| formula | case | functional | remark | quadrupole interaction constant C_Q of the ⁷¹Ga nucleus [MHz] | quadrupolar asymmetry parameter ηQ |
|---|---|---|---|---|---|
| amorphous InGaZnO4 | Ga atom (bonded to 4 O; 2.84 Å from the defect) at an O vacancy (charge 0; the missing O was bonded to 2 Ga and 1 Zn; nearest metals Ga at 1.1 Å, Zn at 2.1 Å, Ga at 2.8 Å, Ga at 3.0 Å and Ga at 3.2 Å) | r²SCAN | such values missed their lab check; a learned potential made the glass | 29.7 | 0.07 |